We ran GGA-PBEsol on Sn7WO16 (#71) and found that its enthalpy of formation is -1.74 eV/atom.
We ran r2SCAN meta-GGA on WC-type molybdenum phosphide and found that its elastic shear modulus is 146 GPa and its Young modulus is 363 GPa.
When Sr3Ga2As4 (#15) is calculated with r2SCAN meta-GGA, the bulk modulus B_0 is 48 GPa.
When a (11-20) slab of HgAsP (#160) is calculated with r2SCAN meta-GGA (remark: on (11−20), nearest to As and P), the r2SCAN E_act for surface dissociation of H2 (gas-phase initial state) is 0.979 eV and the r2SCAN transition-state energy for H2 dissociation is 0.98 eV.
We ran r2SCAN meta-GGA on Hf15Sn (#187) (non-spin-polarized) and found that its volumetric mass density is 13.08 g cm⁻³, its cohesive energy is 6.22 eV/atom and its electronic DOS g(E_F) is 0.752 per eV per atom.
We ran r2SCAN meta-GGA on cadmium perrhenate (CdRe2O8) (#164) and found that its volumetric mass density is 5.09 g cm⁻³, its ΔE vs. competing phases is -142 meV/atom and its cohesive energy is 5.25 eV/atom. In experiments on CdRe2O8 (phase not stated), the density is 5.99 g/cm³.
When Cd5Te4Se (#156) is calculated with r2SCAN+rVV10, the volumetric mass density is 5.74 g cm⁻³, the ΔE vs. competing phases is 14 meV/atom and the cohesive energy is 2.48 eV/atom.
When BaSrHfZrO6 (#216) is calculated with r2SCAN meta-GGA, the enthalpy of formation is -3.60 eV/atom.
We ran r2SCAN meta-GGA on Sc5Se4S (#87) and found that its volume per atom is 19.9 A^3/atom.
When PdSbO4 (#109) is calculated with r2SCAN meta-GGA, the elastic shear modulus is 66 GPa and the Young modulus is 178 GPa.
When BSe (C2/m) is calculated with HSE06+D3, the calculated energy gap is 2.87 eV.
We ran r2SCAN meta-GGA on W2Co21B6 (#225) and found that its elastic shear modulus is 118 GPa and its Young modulus is 305 GPa.
When Sm2Ir2Ga (#71) is calculated with r2SCAN meta-GGA, the volumetric mass density is 12.02 g cm⁻³, the ΔE vs. competing phases is -9 meV/atom and the electronic DOS g(E_F) is 0.52 per eV per atom.
We ran r2SCAN meta-GGA on the (001) surface of CoAlSi (P21/m) (no spin) and found that its work function Φ is 3.90 eV.
When Sr3Ru2O9 (#2) is calculated with r2SCAN meta-GGA, the volume per atom is 14.3 A^3/atom.
When Sc17Ir6VO36 (#1) is calculated with r2SCAN meta-GGA, the enthalpy of formation is -2.98 eV/atom.